Computed values

compound, case, functional, remark, "A_iso(95Mo) of the atom with the highest spin population, q = 0 [MHz]"
H_i near the a-Al2O3/1L-MoS2 interface, "monolayer MoS2, 0.1 Å from interface 2, O CN = 1 at q = +1, Al CN = 1 at q = -1", HSE06+D3(BJ), one site in one model; this method missed its lab check, 52.9